## SrAlGaS4 (space group I222)
DFT (LDA) results
hole mass (harmonic mean over directions): 0.826 m_e
shear modulus (Hill average): 27.68 GPa
Young's modulus (Hill average): 68.94 GPa
highest zone-centre vibration of the computed cell: 475.6 cm⁻¹
Poisson's ratio (Hill average): 0.245
longitudinal speed of sound in a polycrystal: 4.933 km/s

## YCu6Ga6 (space group C2/m), Zn substituting for Ga (site 3 of 3), 1 in 12
SG4 results
density of states within about 0.4 eV of the Fermi level: 0.264 states/eV per atom

## (10-10)-oriented hexagonal CdTe surface, 11.9 Å thick film
r2SCAN+rVV10 results
electron affinity: 3.93 eV
measured: CdTe (zinc blende, F-43m): electron affinity 4.3 eV

## Cu3Au-type TiPt$_3$, substitutional Sc impurity at the Pt site, 16.7% Sc doping
OFR2 results
density of states within about 0.4 eV of the Fermi level: 0.862 states/eV per atom

## (110)-oriented Fe$_2$Pd$_3$Au surface (space group P4/mmm, #123), 7.7 Å thick film
TASK results
magnetic moment: 1.30 μB per atom

## RuCo$_2$Cu (space group P4/mmm, #123), neutral Ru antisite on the Cu site, supercell of 32 atoms
DFT-PBEsol results
mean outward shift of the defect site's first shell of neighbours: 0.011 Å
largest shift of a host atom: 0.017 Å

## (110)-oriented Sc$_6$As$_2$S surface (space group C2/m, #12), 7.0 Å thick film
optPBE-vdW results
work function: 3.60 eV

## TiNb$_4$C$_4$ (space group I4/m, #87), substitutional B impurity at the C site, 1 of 16 replaced
DFT-HSE06 results
density of states within about 0.4 eV of the Fermi level: 0.303 states/eV per atom

## Fe$_5$WSi$_4$ (space group P4/mmm, #123)
HSEsol results
density of states within about 0.2 eV of the Fermi level: 0.195 states/eV per atom

## Ti$_4$Nb$_3$VN$_8$ (space group Cm, #8), substitutional Mo impurity at the Ti site (site 3 of 4), 1 of 12 replaced
DFT (LDA) results
density of states within about 0.4 eV of the Fermi level: 0.463 states/eV per atom

## (110)-oriented PtNi$_8$ surface (space group I4/mmm, #139), 10.6 Å thick film
DFT-r2SCAN results
mean distance to the nearest neighbour: 2.436 Å
distance between the film's outermost nuclei: 8.911 Å
shortest distance between two atoms: 2.403 Å

## (101)-oriented Zr$_5$NiZn$_4$ surface (space group P4/mmm, #123), 9.6 Å thick film
DFT-r2SCAN results
work function: 3.89 eV

## NpSbSe (space group P4/nmm, #129)
SCAN+rVV10 results
density of states within about 0.4 eV of the Fermi level: 1.859 states/eV per atom
spin polarisation near the Fermi level: 92.05 %
largest spin moment on one atom: 3.938 μB

## (100)-oriented Fe$_4$ZnGa surface (space group C2/m, #12), 3.5 Å thick film
DFT-PBEsol results
magnetic moment: 1.72 μB per atom

## Sc3AuO6 (space group P-1), (100) surface, 6.4 Å film
DFT-HSE06 results
calculated band gap: 3.95 eV

## Ba2Al3 (space group P-1)
DFT-HSE06 results
density of states within about 0.4 eV of the Fermi level: 0.479 states/eV per atom

## TiTaWAl, (110) film, about 12 Å thick, with Ga for the outermost Al
DFT-PBEsol results
mean distance to the nearest neighbour: 2.691 Å
height between the outermost atoms: 9.638 Å
distance from a replaced site to the nearest atom of the rest of the film: 2.799 Å

## (10-11)-oriented NiCu$_2$Sn$_4$ surface (space group R-3m, #166), 10.8 Å thick film
DFT-r2SCAN results
work function: 4.42 eV

## HgTeSe2, Sb substituting for Se in a sheet, 1 in 24
r2SCAN+D3(BJ)-ATM results
substitution energy: 0.99 eV

## Ba2VS4 (space group P21/m), Cr substituting for V, 1 in 4
DFT-PBEsol results
density of states within about 0.4 eV of the Fermi level: 0.397 states/eV per atom
spin polarisation near the Fermi level: 84.25 %
net spin moment of the cell: 5 μB
largest spin moment on one atom: 1.934 μB

## RbMg$_4$P$_2$As (space group P4/mmm, #123), neutral Rb vacancy, supercell of 32 atoms
DFT-r2SCAN results
mean outward shift of the defect site's first shell of neighbours: -0.003 Å
largest shift of a host atom: 0.096 Å

## (010)-oriented PtSbAs surface (space group P2$_1$/c, #14), 9.4 Å thick film
DFT-PBEsol results
surface energy: 1.09 J/m²

## AgAu$_3$In$_8$ (space group P422, #89)
HSE03 results
calculated band gap: 0.00 eV

## (10-10)-oriented La$_3$Pt$_2$CuIn$_3$ surface (space group P-62m, #189), 13.3 Å thick film
AM05 results
remark: doubtful: it includes the strain energy of another functional's geometry
surface energy: 1.32 J/m²